First-principles data

formula & space group & system & theory & result \\
\hline
tetragonal TiTa2NbC4 & P4/mmm & neutral carbon monovacancy (next to 1 Nb, 4 Ta and 1 Ti), supercell of 32 atoms & r²SCAN & density of states within about 0.4 eV of the Fermi energy 0.321 states/eV per atom \\
orthorhombic ordered Hf0.5Ti0.5NbO4 & Pmm2 & neutral niobium monovacancy (site 2 of 2), supercell of 24 atoms & rMS-RPBEl & density of states within about 0.4 eV of the Fermi energy 0.467 states/eV per atom \\
orthorhombic BaInAs & Pnma & phosphorus replacing arsenic, 25% P substitution & r²SCAN & density of states within about 0.4 eV of the Fermi energy 0.186 states/eV per atom \\
Cr5Mn & Cmmm & - & PBEsol & density of states within about 0.4 eV of the Fermi energy 1.087 states/eV per atom \\
hexagonal MgV4AlC2 & P-6m2 & germanium replacing aluminum, 1-in-4 replacement & r2SCAN+rVV10+SOC & density of states within about 0.4 eV of the Fermi energy 0.627 states/eV per atom \\
tetragonal Ba2MgGa7 & P-4m2 & silver replacing magnesium, 1-in-4 replacement & r²SCAN & density of states within about 0.4 eV of the Fermi energy 0.292 states/eV per atom \\
CaPd3V4O12 & Im-3 & Ta substituting for V, 1 in 8 & SCAN+rVV10 & density of states within about 0.4 eV of the Fermi energy 0.358 states/eV per atom; spin polarization P close to the Fermi level 80.55 %; total spin moment per cell 8 μ_B; largest local magnetic moment (spin contribution) 1.245 μ_B \\
Ag5Cu3 & R-3m & Mg substituting for Ag (site 2 of 3), 1 in 20 & r²SCAN & density of states within about 0.4 eV of the Fermi energy 0.268 states/eV per atom \\
cubic Ir7Ga & Fm-3m & - & PBEsol & density of states within about 0.4 eV of the Fermi energy 0.847 states/eV per atom \\
tetragonal La2Ir3PdSi4 & P-4m2 & neutral silicon monovacancy (site 1 of 3), supercell of 30 atoms & r²SCAN & density of states within about 0.4 eV of the Fermi energy 0.621 states/eV per atom \\
tetragonal CrZn6 & I4/mmm & nickel replacing zinc (site 1 of 2), 1-in-24 replacement & HSE06 & density of states within about 0.4 eV of the Fermi energy 0.297 states/eV per atom; spin polarization P close to the Fermi level 1.92 %; total spin moment per cell 0.610 μ_B; largest local magnetic moment (spin contribution) 3.689 μ_B \\
hexagonal Zr4AuSnC2 & P-6m2 & neutral hydrogen in an interstitial position, supercell of 32 atoms & HSE06 & density of states within about 0.4 eV of the Fermi energy 0.428 states/eV per atom \\
SrPd3Si & C2/m & Pt substituting for Pd (12-fold site), 1 in 18 & r²SCAN & density of states within about 0.4 eV of the Fermi energy 0.375 states/eV per atom \\
A15 V3Sn & Pm-3n & Sb substituting for Sn, 1 in 8 & r2SCAN+SOC & density of states within about 0.4 eV of the Fermi energy 1.208 states/eV per atom \\
tetragonal Mg2Rh2Si & P4/mbm & neutral rhodium monovacancy, supercell of 40 atoms & BEEF-vdW & density of states within about 0.4 eV of the Fermi energy 0.390 states/eV per atom \\
SrCu3Ge2 & C2/m & - & PBEsol & density of states within about 0.4 eV of the Fermi energy 0.402 states/eV per atom \\
monoclinic Ru3Cu2Al5 & P2/m & - & r²SCAN & density of states within about 0.4 eV of the Fermi energy 0.266 states/eV per atom \\
rhombohedral Ti2Al2Hf2C5 & R-3m & neutral titanium monovacancy, supercell of 33 atoms & HSE06 & density of states within about 0.4 eV of the Fermi energy 0.106 states/eV per atom \\
Pt2Cu2Al & R-3m & - & HSEsol & density of states within about 0.4 eV of the Fermi energy 0.425 states/eV per atom \\
tetragonal Ca2PtZn3Ga4 & P-4m2 & neutral antisite gallium on the calcium sublattice, supercell of 30 atoms & BLYP & density of states within about 0.4 eV of the Fermi energy 0.420 states/eV per atom \\
tetragonal MnFe2Pt2Ni5 & P4mm & - & PBEsol & density of states within about 0.4 eV of the Fermi energy 1.230 states/eV per atom; spin polarization P close to the Fermi level -25.95 %; largest local magnetic moment (spin contribution) 3.236 μ_B \\
rhombohedral NbW3Al2N6 & R3 & carbon replacing nitrogen (site 3 of 4), 16.7% C substitution & r²SCAN & density of states within about 0.4 eV of the Fermi energy 0.342 states/eV per atom \\
monoclinic Pd2PtB2 & C2 & - & PBEsol & density of states within about 0.4 eV of the Fermi energy 0.157 states/eV per atom; Voigt–Reuss–Hill shear modulus 68.69 GPa; Hill-averaged Young's modulus 186.6 GPa; highest Gamma-point phonon wavenumber of the calculated cell 622.5 cm-1; formation energy referenced to the R-3c phases of Pt3B2 and Pd3B2 -15.37 meV/atom; VRH Poisson's ratio 0.358 \\
tetragonal TiAgZnIn & P4mm & tin replacing indium, 1-in-8 replacement & mBEEF & density of states within about 0.4 eV of the Fermi energy 0.519 states/eV per atom \\